Computed values

Compound	Space group	Theory	C44 [GPa]	Poisson's ratio ν_H in the Hill approximation	Vickers hardness predicted by an empirical model [GPa]	Longitudinal sound velocity v_l (polycrystalline) [km s⁻¹]	v_t (polycrystal) [km s⁻¹]	Elastic Debye temperature θ_D [K]
Al2PSb	R3m	PET-OMAD-S (machine-learned potential)	28.74	0.294	4.586	5.448	2.943	336.9